At the r²SCAN+rVV10 level, Ga2BiAs [P-4m2] shows a closest Ga–As contact distance of 2.51 Å and a closest Ga–Bi contact distance of 2.68 Å.
According to r²SCAN, Pd14CrTi [P4/mmm] has a closest Ti–Pd contact distance of 2.71 Å, a shortest Pd–Pd bond length of 2.72 Å and a closest Cr–Pd contact distance of 2.73 Å.
According to r²SCAN, CuMgP [P-62m] has a closest Cu–P contact distance of 2.41 Å and a closest Mg–P contact distance of 2.60 Å.
At the r²SCAN level, VNbSrO6 [P3] shows a closest V–O contact distance of 1.74 Å, a closest Nb–O contact distance of 1.87 Å and a closest Sr–O contact distance of 2.51 Å.
At the r²SCAN level, GaAg2La2 [C2/m] shows a closest Ag–Ga contact distance of 2.65 Å and a closest La–Ag contact distance of 3.19 Å.
According to r²SCAN+rVV10, CsI2 [C2/m] has a shortest I–I bond length of 2.90 Å and a closest Cs–I contact distance of 3.78 Å.
According to r²SCAN+rVV10, Sr2CsCl5 [Immm] has a closest Sr–Cl contact distance of 2.82 Å and a closest Cs–Cl contact distance of 3.64 Å.
At the r²SCAN level, Na2NbSe3 [P-1] shows a closest Nb–Se contact distance of 2.53 Å and a closest Na–Se contact distance of 2.87 Å.
According to r²SCAN+rVV10, C13H17N3O4 [P-1] has a closest H–N contact distance of 1.06 Å, a closest C–H contact distance of 1.08 Å, a closest C–O contact distance of 1.22 Å, a shortest C–C bond length of 1.34 Å and a closest C–N contact distance of 1.38 Å.
According to r²SCAN+U, K2InMoF6 [Pmmn] has a closest Mo–F contact distance of 2.02 Å, a closest In–F contact distance of 2.34 Å and a closest K–F contact distance of 2.64 Å.
At the r²SCAN+rVV10 level, NpCa2Tl3Te6 [C2/m] shows a closest Np–Te contact distance of 3.03 Å, a closest Ca–Te contact distance of 3.17 Å and a closest Tl–Te contact distance of 3.36 Å.
At the r²SCAN level, diiron silicide [P-62m] shows a closest Fe–Si contact distance of 2.26 Å.
At the r²SCAN level, Ga3In2 [R-3m] shows a shortest Ga–Ga bond length of 2.78 Å, a shortest In–In bond length of 3.06 Å and a closest In–Ga contact distance of 3.08 Å.
At the r²SCAN level, BiCuMg14 [P-6m2] shows a closest Mg–Cu contact distance of 3.01 Å, a shortest Mg–Mg bond length of 3.03 Å and a closest Mg–Bi contact distance of 3.15 Å.
At the r²SCAN+rVV10 level, AgSbCl4 [C2/c] shows a closest Sb–Cl contact distance of 2.43 Å and a closest Ag–Cl contact distance of 2.68 Å.
At the r²SCAN+rVV10 level, BiLiCs2Br6 [Fm-3m] shows a closest Li–Br contact distance of 2.70 Å, a closest Bi–Br contact distance of 2.84 Å and a closest Cs–Br contact distance of 3.91 Å.